Simulation summary

ZrHfO4(010) surface (space group P21/m), 3.6 Å thick film
functional: PET-MAD-S 1.6 (machine-learned potential)
surface energy per unit area: 1.1 J m⁻²

Sn2SSe(11-20) surface (space group R-3m), 4.2 Å thick film
functional: PET-MAD-S 1.6 (machine-learned potential)
surface energy per unit area: 0.1 J m⁻²

Mo4Ta(010) surface (space group Fmmm), 8.9 Å thick film
functional: EAM (force field)
surface energy per unit area: 2.1 J m⁻²

PdCo3(100) surface (space group Imm2), 5.1 Å thick film
functional: SevenNet-l3i5 (machine-learned potential)
surface energy per unit area: 2.2 J m⁻²

Ba2CaMoO6 (space group Fm-3m), (110) surface, 11.8 Å film
functional: PET-OMAD-S (machine-learned potential)
surface energy per unit area: 0.9 J m⁻²

CaSrPBr(110) surface (space group P4/mmm), 6.1 Å thick film
functional: PBEsol+D3(BJ)
remark: doubtful: it includes the strain energy of another functional's geometry
surface energy per unit area: 0.6 J m⁻²

NiPdGe2(100) surface (space group Pmn21), 3.5 Å thick film
functional: GGA-PBEsol
surface energy per unit area: 1.3 J m⁻²

chalcopyrite Ga2PAs(110) surface, 17.7 Å thick film
functional: GGA-PBEsol
surface energy per unit area: 0.8 J m⁻²

WN(10-10) surface (space group P63mc), 10.0 Å thick film
functional: WC
remark: doubtful: it includes the strain energy of another functional's geometry
surface energy per unit area: 1.4 J m⁻²

TiLi2O3(010) surface (space group Immm), 3.9 Å thick film
functional: PBEsol+U
remark: doubtful: it includes the strain energy of another functional's geometry
surface energy per unit area: 0.7 J m⁻²

CsGeBr2Cl(010) surface (space group Cm), 12.0 Å thick film
functional: GGA-PBE
surface energy per unit area: 0.1 J m⁻²

Ga2InP2As(010) surface (space group Imm2), 8.0 Å thick film
functional: PBEsol+D3(BJ)
remark: doubtful: it includes the strain energy of another functional's geometry
surface energy per unit area: 1.0 J m⁻²

Al5P3Sb2(11-20) surface (space group R3m), 4.1 Å thick film
functional: PET-MAD-S 1.6 (machine-learned potential)
surface energy per unit area: 0.6 J m⁻²

In5P2AsSb2(11-20) surface (space group R3m), 4.4 Å thick film
functional: r²SCAN
surface energy per unit area: 0.4 J m⁻²

Heusler AlNi2Ti(110) surface, 6.3 Å thick film
functional: LDA
remark: doubtful: it includes the strain energy of another functional's geometry
surface energy per unit area: 2.1 J m⁻²

Ni2GeSi(001) surface (space group P21), 9.1 Å thick film
functional: PET-OMat-S (machine-learned potential)
surface energy per unit area: 0.7 J m⁻²

fluorite-type CoSi2(110) surface, 9.4 Å thick film
functional: rSCAN
remark: doubtful: it includes the strain energy of another functional's geometry
surface energy per unit area: 1.9 J m⁻²

FeB-type PtY(010) surface, 6.7 Å thick film
functional: r2SCAN+rVV10
remark: doubtful: it includes the strain energy of another functional's geometry
surface energy per unit area: 1.7 J m⁻²

AlGaN2(11-20) surface (space group P3m1), 4.8 Å thick film
functional: SevenNet-l3i5 (machine-learned potential)
surface energy per unit area: 2.0 J m⁻²

rock salt SnTe(001) surface, 9.4 Å thick film
functional: SCAN
remark: doubtful: it includes the strain energy of another functional's geometry
surface energy per unit area: 0.2 J m⁻²

PbF2(001) surface (space group P41212), 12.1 Å thick film
functional: SevenNet-0 (machine-learned potential)
surface energy per unit area: 0.3 J m⁻²

Al2GeSiO7(010) surface (space group Cm), 3.9 Å thick film
functional: rigid-ion Morse (force field)
surface energy per unit area: 2.7 J m⁻²

nisbite (NiSb2), (010)-oriented surface, 15.9 Å thick film
functional: GGA-PBEsol
remark: doubtful: it includes the strain energy of another functional's geometry
surface energy per unit area: 1.0 J m⁻²

Rh2P(111) surface (space group Fm-3m), 12.7 Å thick film
functional: GGA-PBE
remark: doubtful: it includes the strain energy of another functional's geometry
surface energy per unit area: 1.5 J m⁻²